DFT results

## C hopping along O-Si⁴⁺-O in amorphous SiO2, model A (around 5: Si-O-Si 119° and 156°)
PET-MAD (a learned potential) results
formation energy relative to the atom in crystalline Si: 3.95 eV
energy change in the hop: 0.469 eV

## tin dopant replacing silicon at site 1 of atomic plane 4 (coordinated by 4 Si) at the interface between silicon and amorphous Ti0.50Si0.50, sample 23
r²SCAN (VASP, relaxed) results
segregation energy from the bulk: 0.057 eV
shift of the electron barrier: -0.0384 eV
volume added by the dopant: 7.18 Å³

## Pb migration along O-Si⁴⁺-O at the Si(110)/SiO2 interface under -0.1% strain (model A, around site 20, Si-O-Si angles 139° and 135°)
PET-MAD (a learned potential) results
formation energy relative to the atom in crystalline Si: 5.06 eV
migration barrier: 0.48 eV

## oxygen on the Ru(0001)-supported Pt monolayer following 1000 L O2 exposure at 250 K
kinetic Monte Carlo on BEEF-vdW (Quantum ESPRESSO) results
oxygen coverage: 0.00 ML

## Pt diffusion along Si⁴⁺–O–Si⁴⁺ in a-SiO2 (model A, crossing 6, ∠Si–O–Si = 126°)
PET-MAD (a learned potential) results
energy change in the hop: 0.606 eV
migration barrier: 0.939 eV

## the insertion of AlF into H3Si-SiH2Cl
OrbMol (a learned potential, on PBE0 structures) results
insertion barrier: 134.54 kJ/mol
reaction energy: -39.78 kJ/mol
singlet-triplet gap of the attacker: 70.23 kJ/mol

## P for Si in plane 1 (site 4, with 2 Ti and 3 Ge as neighbours) at a contact of amorphous Ti0.62(Si,Ge)0.38 on Si0.5Ge0.5, sample 1
HSE06 + spin-orbit coupling results
segregation energy from the bulk: -1.28 eV
shift of the electron barrier: -0.195 eV

## Si(111)/SiO2 interface (model A) with Si hopping via O-Si⁴⁺-O around site 27 (θ(Si-O-Si) = 148°, 152°)
PET-MAD (a learned potential) results
formation energy relative to the atom in crystalline Si: 4.24 eV
energy change in the hop: 0.533 eV

## Al in a void of the film (site 2, with 1 Mo and 5 Si as neighbours) at a contact of amorphous Mo0.33Si0.67 on Si, sample 3
a tunnelling model on r²SCAN (VASP, relaxed) results
log10 of the contact resistivity in Ω cm²: -9.12

## oxygen adsorbed on Ag(111) strained by +2%
HSE06 (VASP) results
O adsorption energy at 1/4 ML: 0.179 eV
change in work function at 1/4 ML: 1.35 eV

## C-decorated Σ3(111) boundary in Mo (interstitial position 3, 2× supercell)
DFT-r2SCAN results
segregation energy per defect: -1.04 eV
boundary energy: 1.58 J/m²
excess volume: 0.464 Å
specific resistance: 0.8845 fΩ m²

## N hopping along O-Si⁴⁺-O at a Si(111)/SiO2 interface, model A (around 1: Si-O-Si 117° and 117°)
DFT-HSE06 results
energy change in the hop: 0.847 eV
migration barrier: 3.39 eV

## carbon migration via the Si³⁺–Ge–O path, with Ge substituted for one Si³⁺, in a-SiO2 with an O vacancy (entry 6, d(Si–Si) = 2.32 Å, ∠Si–O–Si = 155°) at a strain of -1.0%
DFT-HSE06 results
formation energy relative to the atom in crystalline Si: 2.89 eV
energy change in the hop: 0.664 eV
migration barrier: 1.54 eV

## O hopping along NH(for O)-Si⁴⁺-CH2(for O) at a thick Si(001)/SiO2 interface, model D (around 16: Si-O-Si 131° and 139°)
DFT-HSE06 results
energy change in the hop: -2.30 eV
migration barrier: 1.26 eV

## Ir Σ11(113) with C_i at GB site 1
LDA (SIESTA, unrelaxed, minimal basis) results
specific resistance: 0.32 fΩ m²

## oxygen on W(110), after 4 L of O2 at 200 K
kinetic Monte Carlo on BEEF-vdW (Quantum ESPRESSO) results
oxygen coverage: 0.72 ML